## Rb2KPdCl5F [Cm]
PBEsol results
bulk modulus K: 21 GPa

## Cu4TiTe3S [Cm]
PBEsol results
bulk modulus K: 68 GPa

## CaLuNO [Pmma]
PBEsol results
bulk modulus K: 112 GPa

## barium strontium magnesium arsenide BaSrMgAs2 [Cmc21]
MACE-MPA-0 (machine-learned potential) results
bulk modulus K: 36 GPa